[HSE06 + one-dimensional multiphonon theory] β-gallia (C2/m), N substitutional on O complexed with an O vacancy (N_O–V_O), O sites with 4 Ga ligands, mean bond length 2.01 Å, and 3 Ga ligands, mean bond length 1.87 Å, net spin moment 1 μB when the charge is +2 and 0 μB when it is +1, metastable geometry at charge +1 (remark: the host also self-traps holes; the repulsion is overstated; such values missed their lab check badly, and real capture can be far faster): direct multiphonon hole capture cross-section at room temperature, charge state +1 = 1.2e-23 cm², direct multiphonon hole capture cross-section at 450 K, charge state +1 = 2.2e-22 cm², direct multiphonon rate coefficient for hole capture at room temperature into the defect with initial charge q = +1 = 7.2e-17 cm³/s, Ea(σp) near 300 K, q = +1 before capture = 0.19 eV
[r²SCAN] ZrSiO4 (I41/amd), F on O's site, net spin 0 μB at charge +1 and 1 μB at charge 0 (remark: one charge is never the lowest (negative U); from an extrapolated curve; such barriers missed their lab check, and real ones can be far lower): ΔEb for electron capture, q = +1 (classical, from potential energy curves along the configuration coordinate) = 0.06 eV, Marcus barrier for conduction-band electron capture by the +1 charge state = 0.07 eV
[RPBE on rescaled r2SCAN geometries] Ni2Al3 (P-3m1), Br bound to the Al vacancy, symmetry-distinct Al site of lowest energy, 5 Br–Ni and 3 Br–Al contacts (remark: not checked against measurements; the lowest interstitial has a host atom off its site, which may take a high barrier to reach; includes the vacancy's move to another kind of site): interstitial Br–vacancy binding energy without zero-point correction (positive = attractive) = 2.88 eV, vacancy trap binding energy for the bromine interstitial (attraction positive, r2SCAN ZPVE included) = 2.88 eV
[HSE06 on r2SCAN geometries] wz-CdS (P6_3mc) with 2.78% I substitution on the S sublattice, 5.5×10²⁰ cm⁻³, neutral dopants in a periodic supercell, lattice constants fixed at the undoped r2SCAN+rVV10 values, without SOC (remark: not checked against measurements): cell volume times rms matrix element of the dopant potential between conduction states separated by 0.47 Å⁻¹ and lying 0.85 eV from the band edge = 39 eV Å³